HoSb2O4Cl (P4/mmm, tetragonal) was studied in TASK, where its largest spin moment on one atom equals 3.854 μB.
Cs2SrF4 (I4/mmm, tetragonal) was studied in DFT (PBEsol), where its mean electron mass equals 0.46 m_e.